Task: estimate the r2SCAN+rVV10 result for the reaction Si-O-H* + GaMe3 → Si-O-GaMe2* + CH4 (next cycle's ligand exchange; following O-H* + SiCl4 → O-SiCl3* + HCl and then O-SiCl3* + H2O → O-SiCl2(OH)* + HCl and then O-SiCl2(OH)* + H2O → O-SiCl(OH)2* + HCl and then O-SiCl(OH)2* + H2O → O-Si(OH)3* + HCl; the grafted Si is bonded to one O of the surface) on (101) surface of α-cristobalite SiO2 with 4.9 Q³ silanols per nm² (computational cell spanning 1.63 nm^2) (remark: not checked against measurements).
Answer: pre-reaction adsorption energy (negative = energetically favorable) -0.85 eV, reaction energy after byproduct desorption, relative to the separated reactants -1.46 eV, overall reaction energy at the most favourable site found (isolated reactants → isolated products) -1.78 eV, reaction energy ΔE from non-interacting reactants to adsorbed products, desorption not included -1.62 eV and energy required to desorb the gaseous product 0.15 eV